DFT results

tetragonal intermetallic FeCo4 (I4/mmm), (110) surface plane, film 5.2 angstroms in thickness | PBEsol | surface formation energy: 2.92 J/m²
B2 PdCu (Pm-3m), (110) surface, 8.5 Å film | r2SCAN (remark: doubtful: it includes the strain energy of another functional's geometry) | surface formation energy: 1.60 J/m²
monoclinic scandium gallium oxide (ScGaO3) (C2/m), (001) surface plane, film 5.9 angstroms in thickness | PBE | surface formation energy: 1.13 J/m²
rock-salt MgSe (Fm-3m), (110) surface plane, film 3.9 angstroms in thickness | WC (remark: doubtful: it includes the strain energy of another functional's geometry) | surface formation energy: 0.58 J/m²
anatase TiO2 (I41/amd), (110) surface plane, film 6.6 angstroms in thickness | PBEsol (remark: doubtful: it includes the strain energy of another functional's geometry) | surface formation energy: 1.39 J/m² [observed: TiO2 (anatase, I41/amd): mean surface energy 0.7 J/m²]
face-centered cubic Ag, (111) surface plane, film 9.4 angstroms in thickness | PBEsol | surface formation energy: 0.99 J/m² [observed: Ag (Fm-3m): mean surface energy 1.1 J/m² (at the melting point)]
tetragonal intermetallic Na2Au (I4/mcm), (100) surface plane, film 14.8 angstroms in thickness | PBE | surface formation energy: 0.35 J/m²
trigonal intermetallic AuCu2 (P-3m1), (11-20) surface plane, film 4.1 angstroms in thickness | LDA | surface formation energy: 1.67 J/m²
θ-Al2Cu, (100) surface plane, film 8.9 angstroms in thickness | AM05 (remark: doubtful: it includes the strain energy of another functional's geometry) | surface formation energy: 1.77 J/m²
orthorhombic tungsten chromium silicide (WCrSi4) (Cmmm), (100) surface plane, film 6.6 angstroms in thickness | SevenNet-0 (machine-learned potential) | surface formation energy: 1.48 J/m²
B2 CoFe, (110) surface plane, film 8.0 angstroms in thickness | PBE (remark: doubtful: it includes the strain energy of another functional's geometry) | surface formation energy: 2.54 J/m²
rhombohedral intermetallic Fe4Co (R-3m), (10-11) surface plane, film 6.2 angstroms in thickness | PET-OMat-S (machine-learned potential) | surface formation energy: 2.60 J/m²